With r2SCAN+rVV10 on rev-vdW-DF2 geometries, we obtain for an ordered monolayer of the amine C18H39N (R-NH2 → RNH2*, R = octadecyl) on bare RuO2(110) (remark: this kind of calculation missed its lab check; r2SCAN+rVV10's magnetism here may be an artefact; at one density or more, without spin, though the layer may be magnetic) a packing density with the lowest energy per molecule among 2.55, 3.4 and 5.1 of 2.55 molecules/nm². With DD-r2SCAN, we obtain for V_Ge-S_Ge in Ge (N↑ − N↓ equivalent to 1 μB at q = -1 and 0 μB at q = -2) (remark: less sure for a partly filled level; depends on the cell's size; such barriers missed their lab check, and real ones can be far lower) an electron capture barrier from Marcus theory (initial charge state -1) of 0.21 eV. Calculations on Y_Hf-Ta_Hf in m-HfO2 (ground-state structure at each charge state q) with DFT (r2SCAN) (remark: not checked against measurements) yield a relaxation volume for q = -1, E_F at the VBM of 6.1 Å³ and a relaxation volume ΔV_rel of the -1 charge state, Fermi energy at the conduction band edge of 5.2 Å³. Calculations on diffusion of the interstitial F along the (112)[1-10] symmetric tilt grain boundary in C11b MoSi2 with DFT-PBEsol (remark: not checked against measurements; some host atoms leave their sites in the lowest form; not relaxed in its magnetic state) yield an energy of the defect at the boundary minus that of the same defect in bulk MoSi2 of -3.22 eV. Calculations on the etch step HCl(g) → Cl (on 2 La) + H (on 1 O), with the surface's La-O formed (HCl splitting its H-Cl bond, starting over La and O) on bare (0001) surface of hexagonal La2O3 (periodic slab with a lateral area of 1.20 nm²) with r2SCAN+rVV10 (remark: charges from the smooth valence density) yield a total Bader charge of the gas-derived atoms in the adsorbed product state of -0.15 e. Calculations on V_Ge-Sb_Ge in tetragonal GeO2 (charge -2, spin 1/2, about C1 symmetry, nucleus: O with 3 Ge at 1.88 to 1.93 Å, 2.47 Å from the atom with the most spin) with hybrid DFT (HSE06) yield a ¹⁷O A-tensor eigenvalue of smallest magnitude of -2.79 MHz, a principal component of A(¹⁷O) with the second-largest magnitude of -3.51 MHz, a ¹⁷O A-tensor eigenvalue of largest magnitude of -43.8 MHz and an A_iso^core(¹⁷O) of 10.9 MHz. Calculations on an isolated Al adatom at the A-type step (square microfacet) of Ir(111) with transition-state theory on RPBE with r2SCAN+rVV10's prefactor (remark: the same calculation in r2SCAN+rVV10 missed its lab check on barriers) yield a downhill hop rate across the step edge, per path, 25 °C of 5.2e+09 s⁻¹, a downhill hop rate across the step edge, per path, 100 °C of 2e+10 s⁻¹, a downhill hop rate across the step edge, per path, 250 °C of 9.6e+10 s⁻¹ and a downhill hop rate across the step edge, per path, 400 °C of 2.3e+11 s⁻¹. Calculations on F_O-F_O in cubic Y2O3 in Ia-3, cubic (charge -1, spin 1/2, about C1 symmetry, nucleus: Y with 4 O at 2.19 to 2.34 Å and 1 F at 2.34 Å, with the most spin) with DD-PBE0 on HSE06 geometries yield a local spin population from Voronoi analysis of 0.214 electrons. With rev-vdW-DF2, we obtain for the dissociation of SiBr2I* into SiBr2* and I* on the Si-terminated HfSi(210) surface (lattice parameters b < c < a) (remark: not checked against measurements) a reaction energy relative to isolated adsorbed species, without coadsorbate interactions of -0.33 eV. Calculations on Al/Ru-terminated RuAl(110) with adsorbed CCHCHCCHC with rev-vdW-DF2 yield a net QTAIM charge on the adsorbate of -2.29 e, a work function shift on adsorption at 1 adsorbate per 1.01 nm² of -0.47 eV and a highest-frequency harmonic mode of the adsorbate of 3050 cm⁻¹. With r2SCAN+rVV10, we obtain for the band of the C-H stretch of CH3 bonded to N (the higher in wavenumber of 2 such; 2 modes per cell) at the reacting site before the step NMe2* + H* → HNMe2 (earlier: HNMe2 dissociates at a bond to H) on adsorbate-free Mo(110) (lateral cell size 1.1 nm²) a ⟨d⟩ of the stretching bonds of 1.099 Å and an axial component of the bond's Cartesian interatomic force constant of 28.1 eV/Å². Calculations on antisite disorder in YSi in Cmcm, orthorhombic (S_LRO = 0.75, versus 1 for the ordered crystal and 0 for random site occupancy, static ions, orientational average) with LDA + Kubo-Greenwood on PBEsol geometries (remark: not checked against measurements; the lattice partly rebuilt itself on relaxing; a cell changed shape, which a film might not allow) yield a ρ_res of 218 micro-ohm cm. With hybrid DFT (HSE06), we obtain for sodium diffusing interstitially in zinc-blende ZnS in F-43m, cubic (path: the lowest for long-range travel, charge +1) (remark: not checked against measurements) an E_m of 0.93 eV, a volume of migration, defined as +∂E_m/∂p of 8.7 Å³, a strain derivative of the migration barrier for biaxial strain in the (001) plane (tensile positive), minimum over orientations of -50 meV/%, a maximum ∂E_m/∂ε_biax over orientations, (001) plane, tensile strain positive of -23 meV/%, a lowest (signed) strain coefficient of the migration energy among orientations, under uniaxial tension along [110] of -66 meV/% and a max. dE_m/dε over orientations (uniaxial stress ∥ [110], tensile ε > 0) of 19 meV/%. With HSE06-D3(BJ)//r2SCAN+rVV10, we obtain for the reaction Si-H* + InMe2(dmp) → Si-InMe(dmp)* + CH4 (ligand exchange on a hydrogen-ended surface; dmp = 3-dimethylaminopropyl) on Si(100)-2×1 fully terminated by H–Si–Si–H dimers (periodic cell with a 1.18 nm² cross section) (remark: not checked against measurements) an E_act (adsorbed reactants → TS) of 1.29 eV, a saddle-point energy relative to the reactant asymptote of 0.61 eV and a reverse activation barrier E_a,r with respect to the adsorbed products of 2.11 eV. Calculations on the band of the O-H stretch of hydrogen-bonded OH bonded to Si (one mode per cell) at the reacting site after the step O-HfCl3* + H2O2 → O-HfCl2(OOH)* + HCl (earlier: HfCl4 binds at O-H and loses Cl as HCl) on α-cristobalite SiO2(101) with a single-silanol density of 4.9 nm⁻² (lateral cell size 1.6 nm²) with DFT-PBEsol (remark: not checked against measurements; the product may have lower forms) yield an infrared intensity per cell for polarization perpendicular to the surface of 340 km/mol. With r2SCAN+rVV10, we obtain for the etch step (*N)2SiF2 + HF(g) + H2O(g) → (*N)SiF3 + *NH + H2O(g) (HF breaking the Si-N back bond, with H2O as the proton's relay; once the site has reacted with 1 HF; the site also has a dative bond to *NH) on amorphous Si3N4 with 4.3 NH2 and 4.3 NH per nm² (at the Si that starts bonded to F at 1.64, F at 1.68, N at 1.86, N at 1.96 and N at 1.96 Å, whose 1.86 Å bond breaks, 1.16 nm² cell) (remark: includes the relief of any strain from the step before; its edge-sharing tetrahedra may be unusually reactive; one patch of a glass that a learned potential made; one site of one small amorphous model; other bonds change too; the surface is metastable, as it has a lower form) a new Si-F bond length in the product of 1.58 Å and a new N-H bond length in the product of 1.02 Å. Calculations on Ta(NtBu)(NEt2)3 adsorbed on bare Al(111) (coverage 0.69 × 10¹⁴ cm⁻², molecular state) with r2SCAN+rVV10 (remark: partly dissociated, with a bond stretched by over 18%) yield an energy cost of deforming the surface to its adsorbed geometry of 0.70 eV, an E_def(adsorbate) of 4.13 eV, an interaction energy of the deformed adsorbate and surface of -5.87 eV and a ΔE_c,nl on adsorption (nonlocal dispersion term) of -1.22 eV. With TASK on r2SCAN+rVV10 geometries, we obtain for a shorted capacitor of polar (Pca21) Hf0.5Zr0.5O2 (001) between Ti-ended TiN(111) electrodes (8 cation planes thick, ordered alloy, rock-salt TiN strained to fit the film, abrupt single-domain model, polarization counted from cubic fluorite, with Sc in place of all the outermost cations and 1/2 O removed for each outermost cation at its top interface) (remark: not checked against measurements; electrons in the film probably pin an interface's barrier) a change in mean electron barrier of both interfaces on polarization reversal (P_up − P_down) of -0.63 eV. With PBE0-D3(BJ)//ωB97X-D3(BJ), we obtain for the reactant-side complex in the gas-phase protolytic ligand exchange In(CH3)3 + HN(CH3)2 → In(N(CH3)2)(CH3)2 + CH4 (spin singlet) (remark: not checked against measurements) a ΔH(298 K) relative to separated reactants of -73.7 kJ mol⁻¹. Calculations on gaseous CuCl2 (name: copper dichloride) with G0W0@ωB97X-D3(BJ)//ωB97X-D3(BJ) (remark: not checked against measurements) yield a BE of occupied level 1 (levels counted from the highest, degeneracies grouped) of 11.4 eV, a BE of occupied level 2 (levels counted from the highest, degeneracies grouped) of 11.5 eV, a BE of occupied level 3 (levels counted from the highest, degeneracies grouped) of 11.6 eV, a BE of occupied level 4 (levels counted from the highest, degeneracies grouped) of 11.9 eV, a BE of occupied level 5 (levels counted from the highest, degeneracies grouped) of 12.3 eV and a BE of occupied level 6 (levels counted from the highest, degeneracies grouped) of 12.4 eV. With hybrid DFT (HSE06), we obtain for W on Ga's site with added F near the interface of amorphous SiO2 on amorphous InGaZnO4 (model 2) (6.8 Å into the amorphous InGaZnO4 from interface 1) (remark: one site in one model; includes a wider rearrangement of the stack; a lower state of another sort isn't counted; not checked against measurements) a binding energy relative to interstitial F 7.0 Å into amorphous InGaZnO4, bound positive, Fermi level at the amorphous InGaZnO4 valence band edge of 0.81 eV. Calculations on B on Al's site next to Hf on Al's site in wurtzite AlN in P63mc (charge +1, atom: B with 4 N at 1.63 to 1.69 Å, part of the defect) with HSE06 ΔSCF on r2SCAN geometries (remark: such values missed their lab check, which had only other elements) yield a B 1s XPS chemical shift vs. B on the Al site (q = 0) of 0.49 eV. With hybrid DFT (HSE06), we obtain for Cr on Sn's site in rutile SnO2 in P42/mnm (neutral, 2 unpaired electrons) a d_Cr–O (2 nearest O) of 1.93 Å, a stretching force constant between chromium and each of its 2 nearest oxygen atoms of 1.3 eV/Å², a Cr–O distance (3rd to 6th nearest O atoms) of 1.95 Å and a spring constant for stretching between chromium and the 3rd to 6th closest oxygen atoms of 3.0 eV/Å². With HSE06 ΔSCF on r2SCAN geometries, we obtain for S_P-N_P in GaP (charge +1, atom: S with 4 Ga at 2.43 to 2.52 Å, part of the defect) (remark: such values missed their lab check, which had only other elements; one k-point can split like atoms by about 0.3 eV) a S 2p XPS chemical shift vs. S on the P site (q = +1) of -0.09 eV.